Task: estimate the PBEsol result for a substitutional P impurity at the S site (PS) in tetragonal HfS2 in I41/amd (1/16 substitution).
Answer: lattice parameter a 7.181 Å, cell length c 10.26 Å, average of the 3 shortest interatomic distances from the doping site 2.562 Å and volume change per atom -0.698 %